Calculated properties

Crystal	System	Functional	Remark	Molecular ΔE_ads (negative for binding) [eV]
Cu(111) (clean surface)	tricarbonyl(trimethylenemethane)ruthenium adsorbed on a full inhibitor layer of iodoethane (bound by EtI → C2H5* + I*; 2.7 per nm²), surface cell area 1.48 nm²	optB88-vdW//r2SCAN+rVV10	not checked against measurements	-0.53
amorphous SiO2 surface with an OH density of 4.1 nm⁻²	tetrakis(dimethylamido)hafnium adsorbed on a full inhibitor layer of CF3COOH (bound by CF3COOH + OH* → C2O2F3* + H2O; 3.4 per nm²), surface cell area 1.45 nm²	optB88-vdW//r2SCAN+rVV10	not checked against measurements; one patch of a glass that a learned potential made; the slab has a lower form	-0.82